InGaZnO$_4$ (amorphous, low density, 5.24 g/cm³), In atom (bonded to 5 O; 3.29 Å from the defect) at an O vacancy holding one H (charge -1; as H on metal; the missing O was bonded to 1 In, 1 Ga and 1 Zn; nearest metals Ga at 1.8 Å, Zn at 2.1 Å, In at 2.3 Å, Zn at 2.9 Å and Zn at 3.2 Å); r²SCAN (remark: such values missed their lab check, which had only other elements; a learned potential made the glass; it may ionize in a larger cell; metals trap two of the electrons, and in HSE06 such forms are almost never as stable as charge +1; the sign means little, as η is near 1); C_Q(¹¹⁵In): -180 MHz; quadrupolar asymmetry parameter η$_Q$: 1